r2SCAN meta-GGA gives a neutral Mg-on-Ni antisite in Mg4NiCu2 (R-3m) (28-atom cell, from the pure elements) a formation energy of 0.53 eV.
AM05 predicts that neutral platinum on the tin site (6-fold site) in Sn4AgPt2 (#166) (supercell size: 28 atoms, reference: pure elements) (remark: doubtful: it includes the strain energy of another functional's geometry) has a formation energy of 1.23 eV.